DFT results

monoclinic HfO2 (P21/c), Pd on Hf's site, charge +2, spin 1, about C1 symmetry | PBEsol on HSE06 geometries | total net spin on hafnium atoms -0.05 electrons | total net spin on oxygen atoms 1.90 electrons | total net spin on palladium atoms 0.15 electrons